Compound, Space group, Theory, Result
Na4RaBr6, "Cmcm, no. 63", r2SCAN+rVV10, shortest Na–Br bond length 2.86 Å; shortest Ra–Br bond length 3.28 Å
BiMgIrO6, "P-31c, no. 163", DFT (r2SCAN), bulk modulus B 119 GPa
Ta2MnPt9, "P4/mmm, no. 123", DFT (r2SCAN), largest on-site spin moment (sphere-integrated) 4.29 μ_B
Cs3At2Br, "P-3m1, no. 164", r2SCAN+rVV10, ΔEf -1.72 eV/atom